First-principles data

glassy Ga2O3, Ga atom (neighbours O at 1.89, 1.94, 1.99 and 2.04 Å; nearest metal Ga at 2.94 Å; 2.64 Å from the defect) with the most spin in its sphere at an O vacancy holding one H (charge 0; as H on metal; the missing O was bonded to 3 Ga; nearest metals Ga at 1.8 Å, Ga at 2.0 Å, Ga at 2.6 Å, Ga at 2.7 Å and Ga at 3.0 Å) | r2SCAN (remark: not checked against measurements; a learned potential made the glass; it may ionize in a larger cell; this method's Ga and In couplings were 30 to 70% too small in two measured radicals; the isotropic part lacks core polarization; this form is never the stable one in HSE06) | Ga-69 isotropic HFCC 2743 MHz | smallest-magnitude principal value of the ⁶⁹Ga hyperfine tensor 2697 MHz | principal ⁶⁹Ga hyperfine coupling constant of intermediate magnitude 2700 MHz | ⁶⁹Ga hyperfine tensor eigenvalue of greatest magnitude 2834 MHz
a-InGaZnO4 (cooling rate 270 K/ps), Ga atom (neighbours O at 1.80, 1.84 and 1.85 Å; nearest metal Zn at 2.88 Å; 1.98 Å from the defect) with the most spin in its sphere at an O vacancy (charge +1; the missing O was bonded to 2 Ga and 1 Zn; nearest metals Ga at 1.8 Å, Ga at 2.0 Å, Zn at 2.5 Å, Zn at 3.1 Å and In at 3.3 Å) | LAK on r2SCAN geometries (remark: not checked against measurements; a learned potential made the glass; the isotropic part lacks core polarization; this form is never the stable one in HSE06) | Ga-69 isotropic HFCC 913 MHz | smallest-magnitude principal value of the ⁶⁹Ga hyperfine tensor 865 MHz | principal ⁶⁹Ga hyperfine coupling constant of intermediate magnitude 866 MHz | ⁶⁹Ga hyperfine tensor eigenvalue of greatest magnitude 1009 MHz